According to DFT (r2SCAN), PtPd2Sn in P4/mmm has a V/N of 16.2 A^3/atom.
According to r2SCAN0, YTaIr2Sb2 in Pmn21 has a calculated electronic band gap of 2.35 eV.
At the EAM (force field) level, L12 titanium trialuminide in Pm$\bar{3}$m (-1% uniaxial strain parallel to [110]) (remark: without LO-TO splitting) shows a highest phonon wavenumber at q = 0 (without LO–TO splitting) of 401 cm^-1.
According to hybrid DFT (HSE06), AuInNi$_2$Sn$_4$ in P$\bar{3}$m1 (biaxially strained by +0.5% in the (11$\bar{2}$0) plane) has an average DOS within approximately ±0.2 eV of the Fermi level of 0.360 states/eV per atom, a ΔE vs. the undeformed cell of 0.578 meV per atom and an average of the two in-plane principal stresses (tension taken as positive) of 0.824 GPa.
According to PBEsol+DMFT, triiron boride in I$\bar{4}$2m (biaxially strained by +1.5% in the (001) plane) has a largest long-lived d-shell local moment in the paramagnetic state of 1.123 μ_B, a largest instantaneous d-electron local moment of 2.049 μ_B and an effective mass enhancement of 2.361.
At the HSE12 level, CrTa$_2$ in I4/mmm shows a V/N of 15.8 A^3/atom.
According to PET-OMat-S (machine-learned potential), Pd3Ni7 in C2/m has a V/N of 12.2 A^3/atom.
At the r2SCAN+rVV10 level, OsNi6Cu in P4/mmm shows an average DOS within approximately ±0.2 eV of the Fermi level of 1.149 states/eV per atom.
At the hybrid DFT (HSE06) level, InPtU in P$\bar{6}$2m shows a calculated electronic band gap of 0.00 eV.
According to DFT (PBEsol), lead metastannate in P4mm has an electron band mass of 0.26 m_0.
At the DFT (r2SCAN) level, Co$_4$CuNi in P3m1 shows a V/N of 10.8 A^3/atom.
According to hybrid DFT (HSE06), NaSc2AsO6 in R3, no. 146 (remark: doubtful) has a directionally averaged hole effective mass (harmonic mean) of 4.992 m_0.
At the r2SCAN+D3(BJ) level, In$_4$S$_5$Sc$_2$Te$_3$ in Pm (shear strain of +0.75% between the [100] and [010] directions) shows an average DOS within approximately ±0.4 eV of the Fermi level of 0.309 states/eV per atom, a ΔE vs. the undeformed cell of 0.099 meV per atom and a shear stress τ of 0.153 GPa.
At the GFN1-xTB (tight binding) level, As$_3$B$_5$InP$_3$ in Cm (remark: doubtful: it relaxed to a cell whose proportions differ from the given one's by over 8%) shows an average DOS within approximately ±0.4 eV of the Fermi level of 0.219 states/eV per atom.
According to HISS+SOC, Ag$_3$La$_4$Pd in Pmm2 (biaxially strained by -1.5% in the (001) plane) has a calculated electronic band gap of 0.00 eV.
At the DFT (PBEsol) level, CoCuRhTi in Pmmm shows a net magnetic moment μ of 0.15 μB/atom.
According to LAK, AlC$_2$GeTi$_4$ in P$\bar{6}$m2 has a ΔE$_f$ of -0.78 eV atom⁻¹.
At the hybrid DFT (HSE06) level, scheelite-type samarium arsenate (under biaxial strain of +1.6% in the (001) plane, other dimensions fixed) shows a largest atomic spin magnetic moment of 4.886 μ_B.
According to MS-B86bl, Sr3Ca3As4Sb2 in P-62m has a V/N of 31.8 A^3/atom.
At the DFT (r2SCAN) level, BaGa4O7 in Pmn21 (+0.5% biaxial strain in the (001) plane) shows a V/N of 14.4 A^3/atom.
At the TASK level, stannite Cu$_2$SiTe$_4$Zn (+3% uniaxial strain parallel to [110]) shows a calculated lowest direct bandgap of 0.888 eV. In the lab, unstrained Cu2SiTe4Zn (tetragonal, I-42m) shows a band gap of 1.47 eV.
According to DFT (PBEsol), Ge$_3$SiSn$_4$ in R3m has an average DOS within approximately ±0.2 eV of the Fermi level of 0.135 states/eV per atom.
At the DFT (PBEsol) level, AlFe$_{14}$Sn in Cmmm shows a net magnetic moment μ of 1.85 μB/atom.
According to DFT (r2SCAN), CrMn$_8$Ta$_6$V in I4/mmm has an average DOS within approximately ±0.4 eV of the Fermi level of 0.488 states/eV per atom, a G$_{Hill}$ of 123.5 GPa, a VRH-averaged elastic modulus E of 319.0 GPa, a C11 of 408.0 GPa, a C12 of 214.1 GPa and a C13 of 138.4 GPa.
At the hybrid DFT (HSE06) level, BiLuO$_4$ in P2$_1$/c shows a calculated electronic band gap of 2.37 eV.
According to BEEF-vdW, MoNb$_2$Se$_{16}$V$_4$W in Amm2 (remark: doubtful: it includes the strain energy of another functional's geometry) has a ΔE$_f$ of -0.67 eV atom⁻¹.
According to AM05, Ir$_2$Nb$_3$Zr$_3$ in Pmm2 (remark: doubtful: it includes the strain energy of another functional's geometry) has a ΔE$_f$ of -0.41 eV atom⁻¹.
At the PET-OMat-S (machine-learned potential) level, Ag$_6$AlCu$_3$In$_2$ in C2/m shows a ΔE$_f$ of 0.01 eV atom⁻¹.
At the DFT (r2SCAN) level, Pd5ZnSb in P4/mmm shows a ΔE$_f$ of -0.42 eV atom⁻¹.
According to r2SCAN+D3(BJ), C$_2$H$_4$FNS in P$\bar{1}$ (remark: doubtful) has a V/N of 10.9 A^3/atom.
According to rev-vdW-DF2, F$_5$O$_2$Pd in P1 (-1.2% uniaxial strain parallel to [001]) has a V/N of 12.6 A^3/atom.
According to DFT (PBEsol), CsH$_5$KN in Cm (remark: doubtful) has a directionally averaged hole effective mass (harmonic mean) of 6.284 m_0.